Crystal & Space group & Functional & Remark & Result \\
\hline
SrCaZrPbO6 & R3 & WC & doubtful & hole effective mass mh* harmonically averaged over directions 2.167 m₀ \\
B2NP & P3m1 & GFN1-xTB (tight binding) & - & hole effective mass mh* harmonically averaged over directions 0.366 m₀; G_VRH 174.3 GPa; Young's modulus (Voigt–Reuss–Hill average) 412.7 GPa; C11 435.2 GPa; C12 85.16 GPa \\
barium molybdate & P2_1/m & r²SCAN & - & hole effective mass mh* harmonically averaged over directions 3.079 m₀ \\
Cs2BaCl4 & I4/mmm & HLE16 & doubtful & hole effective mass mh* harmonically averaged over directions 8.489 m₀ \\
ordered In2Se1.5S1.5 & Cm & optB88-vdW & doubtful & hole effective mass mh* harmonically averaged over directions 0.693 m₀ \\
SrSnF6 & Fm-3m & PBEsol & doubtful & hole effective mass mh* harmonically averaged over directions 5.798 m₀ \\
YAlO2S & P4mm & LMBJ & doubtful & hole effective mass mh* harmonically averaged over directions 1.017 m₀ \\
ordered YSc0.5In0.5N2 & Pmmm & WC & - & hole effective mass mh* harmonically averaged over directions 0.339 m₀ \\
ordered RhBiSe0.5S0.5 & P2_1 & r²SCAN & doubtful & hole effective mass mh* harmonically averaged over directions 0.337 m₀ \\
BaSrAlNbO6 & F-43m & PBEsol & doubtful & hole effective mass mh* harmonically averaged over directions 1.151 m₀ \\
In2LuAlS6 & R3 & PBEsol & - & hole effective mass mh* harmonically averaged over directions 0.922 m₀; G_VRH 33.60 GPa; Young's modulus (Voigt–Reuss–Hill average) 89.02 GPa; C11 134.5 GPa; C12 68.54 GPa \\
CaSiGeO5 & C2/c & PBEsol & doubtful & hole effective mass mh* harmonically averaged over directions 2.872 m₀ \\
Te4Sb3AsI4 & Cm & r2SCAN+D3(BJ) & - & hole effective mass mh* harmonically averaged over directions 0.657 m₀; largest normal-mode wavenumber at the simulation cell's Brillouin-zone center 195.3 cm⁻¹; energy of mixing ΔE_mix (reference states: TeAsI and TeSbI, both in space group P21/m) 1.345 meV atom⁻¹ \\
FrLuS2 & P6_3/mmc & TASK & - & hole effective mass mh* harmonically averaged over directions 0.846 m₀ \\
CaMgSe2 & P4/mmm & r²SCAN & - & hole effective mass mh* harmonically averaged over directions 0.383 m₀ \\
CdAu2GeS2Se2 & C2 & r²SCAN & - & hole effective mass mh* harmonically averaged over directions 0.501 m₀ \\
Cs2AsBr5 & I4mm & r²SCAN & - & hole effective mass mh* harmonically averaged over directions 2.054 m₀ \\
Ba5SnS6 & C2/m & LDA & doubtful & hole effective mass mh* harmonically averaged over directions 1.811 m₀ \\
AgCuAl2S4 & I-42m & r²SCAN & - & hole effective mass mh* harmonically averaged over directions 0.712 m₀; G_VRH 28.05 GPa; Young's modulus (Voigt–Reuss–Hill average) 75.42 GPa; C11 106.4 GPa; C12 73.32 GPa \\
Zn6ZrO8 & Fm-3m & PBEsol & - & hole effective mass mh* harmonically averaged over directions 0.853 m₀; G_VRH 54.70 GPa; Young's modulus (Voigt–Reuss–Hill average) 146.2 GPa; C11 199.2 GPa; C12 123.6 GPa \\
Ba4Tl3InBiAs3 & Cm & PBEsol & - & hole effective mass mh* harmonically averaged over directions 0.514 m₀; G_VRH 18.14 GPa; Young's modulus (Voigt–Reuss–Hill average) 46.21 GPa; largest normal-mode wavenumber at the simulation cell's Brillouin-zone center 147.4 cm⁻¹; energy of mixing ΔE_mix (reference states: Ba4Tl3InAs4 and Ba4Tl3InBi4, both in space group Cm) 9.045 meV atom⁻¹; Hill-averaged Poisson ratio 0.274 \\
SnHgSe2 & P6_3mc & r²SCAN & - & hole effective mass mh* harmonically averaged over directions 1.031 m₀ \\
Ba3PtO4 & I4/mmm & SOGGA11 & - & hole effective mass mh* harmonically averaged over directions 2.962 m₀; C11 163.1 GPa; C12 102.8 GPa; C13 12.79 GPa; C33 85.45 GPa \\
Cu2ZrCl6 & R3 & rVV10 & - & hole effective mass mh* harmonically averaged over directions 2.255 m₀; G_VRH 8.19 GPa; Young's modulus (Voigt–Reuss–Hill average) 21.55 GPa; C11 37.11 GPa; C12 16.58 GPa \\
Na2CdSnBr6 & R3 & r²SCAN & - & hole effective mass mh* harmonically averaged over directions 1.361 m₀; G_VRH 8.59 GPa; Young's modulus (Voigt–Reuss–Hill average) 23.08 GPa; C11 34.37 GPa; C12 18.08 GPa \\
Pb2CdSnSe4 & R3m & optB88-vdW & - & hole effective mass mh* harmonically averaged over directions 0.254 m₀ \\
ordered Sc0.5In0.25Al0.25N & R-3m & MS1 & - & hole effective mass mh* harmonically averaged over directions 0.638 m₀ \\
CaZnGa4O8 & F-43m & PBEsol & doubtful & hole effective mass mh* harmonically averaged over directions 3.869 m₀ \\
AuAlTe2 & I-42d & r2SCAN+SOC & - & hole effective mass mh* harmonically averaged over directions 0.132 m₀ \\
K3Na6AsP2 & Immm & r²SCAN & - & hole effective mass mh* harmonically averaged over directions 0.388 m₀; largest normal-mode wavenumber at the simulation cell's Brillouin-zone center 211.6 cm⁻¹; energy of mixing ΔE_mix (reference states: KNa2P and KNa2As, both in space group Fm-3m) 1.173 meV atom⁻¹ \\
K2AlO2F & P-3m1 & BEEF-vdW & - & hole effective mass mh* harmonically averaged over directions 5.535 m₀ \\
BeInAlSe3S & P1 & PBEsol & - & hole effective mass mh* harmonically averaged over directions 0.432 m₀; G_VRH 25.90 GPa; Young's modulus (Voigt–Reuss–Hill average) 65.43 GPa; largest normal-mode wavenumber at the simulation cell's Brillouin-zone center 520.2 cm⁻¹; energy of mixing ΔE_mix (reference states: BeInAlSe4 and BeInAlS4, both in space group I-4) 3.184 meV atom⁻¹; Hill-averaged Poisson ratio 0.263 \\